Simulation summary

DFT-r2SCAN run on CaAu12Pb3Bi2 (space group P3m1) finished: magnetization M = 0.00 Bohr magnetons per atom
r²SCAN+rVV10 run on Zr2Ga2SiTe (space group Cmcm) finished: magnetization M = 0.00 Bohr magnetons per atom
r²SCAN+rVV10 run on TiGe₃O₈ (space group P-4m2) finished: magnetization M = 0.00 Bohr magnetons per atom
r²SCAN+rVV10 run on Na₃MgSbSe (space group P4/nmm) finished: magnetization M = 0.00 Bohr magnetons per atom
DFT-r2SCAN run on α-Cs₂MoO₄ finished: magnetization M = 0.00 Bohr magnetons per atom
DFT-r2SCAN run on Ba₃Cu₂As₂F₂ (space group R-3m) finished: magnetization M = 0.00 Bohr magnetons per atom
DFT-PBE run on Lu₅In₃ (space group P6₃/mcm) finished: magnetization M = 0.00 Bohr magnetons per atom
DFT-r2SCAN run on Ca₂ScNbO₆ (space group R3) finished: magnetization M = 0.00 Bohr magnetons per atom
DFT-r2SCAN run on DyCoGa₄Si (space group P4/mmm) (remark: 4f moments left out) finished: magnetization M = 0.00 Bohr magnetons per atom
r²SCAN+rVV10 run on SnSiS₃ (space group C2/c) finished: magnetization M = 0.00 Bohr magnetons per atom
DFT-r2SCAN run on KSc₂F₇ (space group Cmmm) finished: magnetization M = 0.00 Bohr magnetons per atom
DFT-r2SCAN run on MgTa₂O₆ (space group P-31m) finished: magnetization M = 0.00 Bohr magnetons per atom
DFT-r2SCAN run on CsLi₃Pt₆ (space group P6/m) finished: magnetization M = 0.00 Bohr magnetons per atom
DFT-r2SCAN run on ZnAl8As9 (space group P3m1) finished: magnetization M = 0.00 Bohr magnetons per atom
DFT-PBE run on KAu₅ (space group P6/mmm) finished: magnetization M = 0.00 Bohr magnetons per atom
vdW-DF-cx run on SnGeO3 (space group R-3) finished: magnetization M = 0.00 Bohr magnetons per atom
DFT-r2SCAN run on Fe5Sb4 (space group Imm2) finished: magnetization M = 1.32 Bohr magnetons per atom
DFT-r2SCAN run on Cs₂InAlO₄ (space group I-4) finished: magnetization M = 0.00 Bohr magnetons per atom
DFT-r2SCAN run on Ti₄CrSn₃ (space group P-31m) finished: magnetization M = 0.10 Bohr magnetons per atom
DFT-r2SCAN run on Hf₂Ni (space group I4/mcm) finished: magnetization M = 0.00 Bohr magnetons per atom
DFT-r2SCAN run on elpasolite Cs₂KGaF₆ finished: magnetization M = 0.00 Bohr magnetons per atom
DFT-r2SCAN run on CsLiCl₂ (space group P4/nmm) finished: magnetization M = 0.00 Bohr magnetons per atom
DFT-PBE run on Mo3P (space group I-42m) finished: magnetization M = 0.00 Bohr magnetons per atom
DFT-r2SCAN run on Bi₂Ge₆O₁₅ (space group P6₃/m) finished: magnetization M = 0.00 Bohr magnetons per atom